Simulation summary

compound	system	theory	remark	result
Pca2_1 Hf0.5Zr0.5O2:Ge with 3.12% Ge on the cation sublattice and 3.12% uncompensated O vacancies on the O sublattice	0 GPa, Zr16Hf15GeO62 quasirandom supercell, single configuration	r²SCAN+rVV10	-	mean Born effective charge of Ge 1.13 e; mean Born effective charge of Hf 5.26 e; mean Born effective charge of Zr 5.36 e; mean Born effective charge of O -2.67 e
germanium-doped Hf0.5Zr0.5O2, monoclinic P21/c polymorph, 6.25% cation-site doping	ε_xx = ε_yy = -2% referred to the polar phase's (111) plane, this phase's own lowest-energy orientation, one SQS realization, Hf15Zr15Ge2O64	r²SCAN+rVV10	the monoclinic phase is strongly distorted	mean Born effective charge of Ge 4.37 e; mean Born effective charge of Hf 5.17 e; mean Born effective charge of Zr 5.28 e; mean Born effective charge of O -2.59 e
P42/nmc tetragonal ZrO2 containing 9.38% germanium on the metal sites	0 GPa, Zr29Ge3O64 quasirandom supercell, single configuration	r²SCAN+rVV10	the cell is held, and may deform if free	mean Born effective charge of Ge 3.95 e; mean Born effective charge of Zr 5.41 e; mean Born effective charge of O -2.64 e